Calculated properties

r²SCAN+rVV10 predicts that Ba2PCl in R-3m has a K0 of 32 GPa. r²SCAN+rVV10 predicts that NaGaSe2 in Pna21 has a K0 of 25 GPa. r²SCAN+rVV10 predicts that Y2Mg2Si2Te in R3m has a net spin moment of 0.0 μB per atom. DFT (r2SCAN) predicts that IrPt3Pb4 in P21/m has a mean atomic volume of 22 A^3/atom.